Simulation summary

compound	symmetry	case	theory	result
hexagonal Gd-Pd-Zn compound GdPdZn	P-62m	Mössbauer hyperfine parameters of 155Gd	r2SCAN	δ(Gd) relative to the SmPd<sub>3</sub> source 0.22 mm/s
monoclinic Rh-Ir-Pt compound Rh<sub>3</sub>Ir<sub>4</sub>Pt<sub>2</sub>	C2/m	-	r2SCAN	DOS(E<sub>F</sub>) 1.15 per eV per atom